According to DFT-HSE06, the (010) surface of Cs4IrO4 (C2/m) (10.0 Å film) (remark: doubtful) has a largest atomic spin magnetic moment of 1.720 Bohr magnetons.